Within HSE06-D3(BJ)//r2SCAN+rVV10, the reaction O-H* + MoCl5 → O-MoCl4* + HCl at a full inhibitor layer of CF3COOH (bound by CF3COOH + OH* → C2O2F3* + H2O; 3.4 per nm²), less one molecule per cell, on amorphous SiO2 with 4.1 OH per nm² (1.45 nm² cell) (remark: not checked against measurements; one patch of a glass that a learned potential made; the slab has a lower form) is found to have a transition-state energy (relative to the separated reactants) of 0.40 eV, an activation barrier (from the adsorbed state) of 1.18 eV, a shift of the transition-state energy by the inhibitor (inhibited less uninhibited surface, each at its best site) of 0.91 eV, a reaction energy (from the separated reactants to the adsorbed products) of 0.03 eV and a reaction energy (from the separated reactants to the separated products) of -0.18 eV. The reaction O-H* + MoO2Cl2 → O-MoO2Cl* + HCl at a full inhibitor layer of hexamethyldisilazane (bound by SiMe3(NHSiMe3) + H* → SiC3H9* + SiC3H11N; 2.7 per nm²), less one molecule per cell, on OH-terminated amorphous Al₂O₃ (7.2 OH nm⁻²) (surface cell area 1.11 nm²) was studied in HSE06-D3(BJ)//r2SCAN+rVV10 (remark: not checked against measurements; one patch of a glass that a learned potential made; the slab has a lower form), where its transition-state energy (relative to the separated reactants) equals -0.17 eV, its activation barrier (from the adsorbed state) equals 1.09 eV, its reaction energy (from the separated reactants to the adsorbed products) equals -0.85 eV and its reaction energy (from the separated reactants to the separated products) equals -0.44 eV. The reaction HfCl4 → HfCl3* + Cl* at a full inhibitor layer of butylphosphonic acid (bound by BuPO3H2 + OH* → PC4H10O3* + H2O; 3.3 per nm²), less one molecule per cell, on OH-terminated amorphous HfO₂ (6.7 OH nm⁻²) (surface cell area 1.19 nm²) was studied in optB88-vdW//r2SCAN+rVV10 (remark: not checked against measurements; an unconfirmed saddle; one patch of a glass that a learned potential made), where its transition-state energy (relative to the separated reactants) equals -1.65 eV, its activation barrier (from the adsorbed state) equals 0.18 eV and its shift of the transition-state energy by the inhibitor (inhibited less uninhibited surface, each at its best site) equals 0.36 eV. The reaction RuCp2 → C10H9Ru* + H* (by C-H scission; RuCp2 = bis(cyclopentadienyl)ruthenium) at a full inhibitor layer of acetic acid (bound by AcOH → C2H3O2* + ½ H2; 7.6 per nm²), less one molecule per cell, on Ru(0001) (clean surface) (surface cell area 1.57 nm²) was studied in optB88-vdW//r2SCAN+rVV10 (remark: not checked against measurements), where its transition-state energy (relative to the separated reactants) equals 2.48 eV, its activation barrier (from the adsorbed state) equals 3.08 eV, its shift of the transition-state energy by the inhibitor (inhibited less uninhibited surface, each at its best site) equals 4.03 eV and its reaction energy (from the separated reactants to the adsorbed products) equals 2.33 eV. The reaction GaMe3 → C3H8Ga* + H* (by C-H scission; GaMe3 = trimethylgallium) at a full inhibitor layer of aniline (bound by aniline → C6H6N* + ½ H2; 2.6 per nm²) on bare Mo(110) (1.54 nm² cell) was studied in rev-vdW-DF2//r2SCAN+rVV10 (remark: not checked against measurements; the inhibitors move aside, over an unknown barrier), where its transition-state energy (relative to the separated reactants) equals 1.37 eV, its activation barrier (from the adsorbed state) equals 1.97 eV, its shift of the transition-state energy by the inhibitor (inhibited less uninhibited surface, each at its best site) equals 2.57 eV and its reaction energy (from the separated reactants to the adsorbed products) equals -0.19 eV. Within r2SCAN+rVV10, the reaction MoCl5 → MoCl4* + Cl* at a full inhibitor layer of iodoethane (bound by EtI → C2H4* + I* + ½ H2; 2.7 per nm²), less one molecule per cell, on W(110) (clean surface) (surface cell area 1.48 nm²) (remark: not checked against measurements; an unconfirmed saddle; the inhibitors move aside, over an unknown barrier; the reference layer relaxed to a lower form) is found to have a transition-state energy (relative to the separated reactants) of -5.57 eV, an activation barrier (from the adsorbed state) of 0.29 eV and a shift of the transition-state energy by the inhibitor (inhibited less uninhibited surface, each at its best site) of 1.19 eV. Within optB88-vdW//r2SCAN+rVV10, the reaction [C2H3O2]* + Mo(cht)(CO)3 → [C2H3O2]Mo(cht)(CO)2* + CO (Mo(cht)(CO)3 = tricarbonyl(cycloheptatriene)molybdenum) at a full inhibitor layer of acetic acid (bound by AcOH + NH2* → C2H3O2* + NH3; 4.3 per nm²) on a-Si₃N₄ with 4.3 NH₂/nm² and 4.3 NH/nm² (surface cell area 1.16 nm²) (remark: not checked against measurements; an unconfirmed saddle; its edge-sharing tetrahedra may be unusually reactive; one patch of a glass that a learned potential made; the slab has a lower form) is found to have a transition-state energy (relative to the separated reactants) of 0.76 eV and an activation barrier (from the adsorbed state) of 1.83 eV. The reaction CH3O3S* + H2O → MeSO3H + OH* at a full inhibitor layer of methanesulfonic acid (bound by MeSO3H → CH3SO3* + ½ H2; 5.4 per nm²) on Cu(111) (clean surface) (surface cell area 1.48 nm²) was studied in optB88-vdW//r2SCAN+rVV10 (remark: r2SCAN+rVV10 missed its lab check on layers' densities and losses; other bonds change too), where its transition-state energy (relative to the separated reactants) equals 0.19 eV, its reaction energy (from the separated reactants to the adsorbed products) equals -0.25 eV, its reaction energy (from the separated reactants to the separated products) equals 0.90 eV and its desorption energy of the gaseous product equals 1.15 eV. The reaction [C4H9S]* + Ru(tmm)(CO)3 → [C4H9S]Ru(tmm)(CO)2* + CO (Ru(tmm)(CO)3 = tricarbonyl(trimethylenemethane)ruthenium) at a full inhibitor layer of butanethiol (bound by BuSH + OH* → C4H9S* + H2O; 3.1 per nm²), less one molecule per cell, on amorphous Ta2O5 with 4.7 OH per nm² (1.27 nm² cell) was studied in optB88-vdW//r2SCAN+rVV10 (remark: not checked against measurements; an unconfirmed saddle; one patch of a glass that a learned potential made; the slab has a lower form), where its transition-state energy (relative to the separated reactants) equals 0.76 eV and its activation barrier (from the adsorbed state) equals 2.01 eV. The reaction O-H* + MoO2Cl2 → O-MoO2Cl* + HCl (first ligand exchange) on anatase TiO₂(001) ALD starting surface with 4.7 terminal hydroxyls (OH) per nm² (1.28 nm² supercell) was studied in rev-vdW-DF2//r2SCAN+rVV10 (remark: r2SCAN+rVV10 missed its lab check on barriers), where its transition-state energy (relative to the separated reactants) equals -0.21 eV and its reverse barrier (from the adsorbed products) equals 0.33 eV. Within rev-vdW-DF2//r2SCAN+rVV10, the reaction [C6H6N]* + Ru(PhEt)(Et-chd) → [C6H6N]Ru(PhEt)* + Et-chd (Ru(PhEt)(Et-chd) = (1-ethyl-1,4-cyclohexadiene)(ethylbenzene)ruthenium) at a full inhibitor layer of aniline (bound by aniline → C6H6N* + ½ H2; 4.5 per nm²) on bare TiN(100) (1.78 nm² cell) (remark: not checked against measurements; from a constrained structure, not a true saddle; its electronic state is in doubt) is found to have a transition-state energy (relative to the separated reactants) of 6.00 eV and an activation barrier (from the adsorbed state) of 6.52 eV. Within r2SCAN+rVV10, the reaction HfCl4 → HfCl3* + Cl* at a full inhibitor layer of 3-hexyne (bound by hexyne + H* → C6H11*; 2.8 per nm²), less one molecule per cell, on Cu₂O(100) with bridging OH at an areal density of 5.6/nm², standing in for copper's native oxide (surface cell area 1.43 nm²) (remark: not checked against measurements; from a constrained structure, not a true saddle) is found to have a transition-state energy (relative to the separated reactants) of -1.36 eV, an activation barrier (from the adsorbed state) of 0.07 eV and a shift of the transition-state energy by the inhibitor (inhibited less uninhibited surface, each at its best site) of -0.13 eV.